Formula & Symmetry & Case & Theory & Remark & Result \\
\hline
In₂O₃ in the amorphous state & - & O atom (bonded to 3 In; 3.85 Å from the defect) at an O vacancy holding one H (charge +1; as H on metal; the missing O was bonded to 3 In; nearest metals In at 1.9 Å, In at 2.0 Å, In at 2.9 Å, In at 3.6 Å and In at 3.7 Å) & r²SCAN & not checked against measurements; a learned potential made the glass; without the cell's charged background, about 0.2 eV higher per unit of positive charge; with the core hole its sign may differ & initial-state O 1s core-level binding energy shift relative to the O average in the defect-free film 0.12 eV; initial-state O 1s core-level binding energy shift relative to the same atom in the defect-free structure -0.01 eV \\
N_O in amorphous Ga-Zn oxide (Ga:Zn = 2:1) & - & 3-fold O site, pre-defect bonds to Ga of 1.87/1.90/1.94 Å & HSE06 (relaxed in HSE06) & a learned potential made the glass; not checked against measurements, and a related check on crystals missed; one site in one model & ΔE_rxn of O vacancy filling (½N₂ reference, charge 0 → -1, EF = EC, negative when favored) -1.45 eV; ΔE_rxn of O vacancy filling (½N₂ reference, charge +2 → -1, EF = EC, negative when favored) -2.81 eV \\
near-interface Ga_Hf in an a-HfO₂/a-InGaZn₄O₇ stack & - & a-HfO₂ side, 0.7 Å from interface 1, site with 5 O nearest neighbors & r²SCAN & one site in one model; the glass itself may hold the carrier; the same calculation in HSE06 missed its lab check & E(+1/-1) − EV, with EV of amorphous InGaZn₄O₇ 0.32 eV \\
5-atom Cu nanocluster on a single-layer 1T-HfS₂ nanosheet & - & not reacted with the substrate & r2SCAN+rVV10 & this method missed its lab check; the flat form isn't level & energy of the heaped or upright form less the flat-lying form -0.20 eV \\
methylated amorphous SiO2 (a model of SiOCH), with 2.8 Si-CH3 and 1.4 OH per nm² & - & reaction Mo(CO)6 → Mo(CO)5* + CO, 1.45 nm² cell & optB88-vdW//r2SCAN+rVV10 & r2SCAN+rVV10 missed its lab check on barriers; one patch of a glass that a learned potential made; the slab may have a lower form & ΔE‡ (from the adsorbed state) 1.30 eV; ΔETS (vs. separated reactants) 0.55 eV \\
gas-phase dissociative ionization e⁻ + n-C4H10 → nPr + CH3⁺ + 2 e⁻ & - & parent molecule: butane & PBE0-D3(BJ)//ωB97X-D3(BJ) & - & thermochemical threshold at 0 K 13.65 eV \\
Al(N,N'-diisopropylacetamidinato)(C₂H₅) on Al/Ni-terminated NiAl(110) & - & iPr-amd: N,N'-diisopropylacetamidinate & RPBE//rev-vdW-DF2 & the same calculation in rev-vdW-DF2 missed its lab check & formation energy (reference phases: Al(s), CH₄(g), NH₃(g), H₂(g)) 9.18 eV \\
dissociative electron capture by gaseous CF₃CHF to give CF₃CH⁻ and atomic fluorine & - & parent molecule: 1,2,2,2-tetrafluoroethyl radical & CCSD(T)//ωB97X-D3(BJ) & not checked against measurements & thermochemical threshold at 0 K 3.15 eV \\
fluorite-type In₂Au & - & (001) single crystal, transport along [110], fully diffuse surface scattering (p = 0) & r2SCAN + a Boltzmann size-effect model & not checked against measurements; its bulk resistivity comes from a calculation that missed its lab check & square-wire resistivity at 295 K and 5 nm linewidth 31.6 μΩ cm; square-wire resistivity at 295 K and 10 nm linewidth 19.4 μΩ cm; square-wire resistivity at 295 K and 20 nm linewidth 13.3 μΩ cm \\
diamond cubic Si & Fd-3m & I on Si's site & DD-RSH-CAM & - & (2+/+) thermodynamic transition level above the valence band edge 0.34 eV; (2+/+) thermodynamic transition level below the conduction band edge 0.75 eV; (+/0) thermodynamic transition level above the valence band edge 0.96 eV; (+/0) thermodynamic transition level below the conduction band edge 0.12 eV \\
heavily Sn-doped 4H-SiC (P6_3mc) with 6.25% substitution on the C sublattice (3.0×10²¹ cm⁻³) & - & periodic supercell, dopant charge state q = 0, h site next to 4 Si, undoped r2SCAN cell parameters, site point group 3m, SOC not included & LAK on r2SCAN geometries & not checked against measurements; another form is close in energy, and other methods may prefer it; the doped cell is a semimetal; the conduction band edge is ill-defined & doping-induced shift of the lowest level of the split conduction band edge -3.092 eV; spectral weight carried by the lowest level arising from the conduction-band-edge splitting 9 %; conduction band edge shift ΔEc on doping (second-lowest split level) -0.268 eV; fraction of conduction-band-edge spectral weight in the second lowest of the split levels 35 %; energy shift upon doping of the third-lowest level of the split conduction band minimum 0.420 eV; spectral weight of the third-lowest level into which the conduction band edge splits 43 % \\
Si₄₀O₇₀ model of amorphous SiOₓ with x = 1.75 & - & one H2 molecule, transition state at a single cell's bottleneck: centre to nearest atom of the empty glass 2.15 Å, ring composition 10 Si and 9 O, shortest guest–glass separation H···O 2.30 Å & r2SCAN+rVV10 & the glass is a bond-switching model & net charge of the molecule from Bader analysis 0.01 e; intramolecular bond distance 0.739 angstrom; maximum atomic displacement of the glass 0.34 angstrom; energy cost of deforming the glass 0.15 eV \\